Computed values

- orthorhombic BTeF in Amm2: r²SCAN+D3(BJ) atomic volume 24.1 A^3/atom
- NaNdSe2 in R-3m: HSE maximum site-projected spin moment 2.995 μB